Calculated properties

formula	symmetry	theory	specific surface energy [J/m²]
(101) K2NiF4-type Ca$_2$GeO$_4$ surface	I4/mmm, No. 139	r2SCAN+rVV10	1.46